DFT results

r2SCAN+rVV10 predicts that hexagonal Ga₃AlCoRuSc₃ [P6̄, no. 174] (remark: doubtful: it includes the strain energy of another functional's geometry) has a formation energy referenced to the P6̄ phases of Sc₃RuCoGa₄ and Sc₃RuCoAl₄ of 33.85 meV per atom.